Computed values

PtTl2Cl4Br2 in I4/mmm, No. 139, (101) facet, slab thickness = 11.4 Å by PBEsol -> electron affinity 5.2 eV
HCdOF, (010) film, ≈11-Å-thick layer with the outermost F substituted by Br, indices in the ordered crystal's lattice basis by N12-SX -> electron affinity 4.4 eV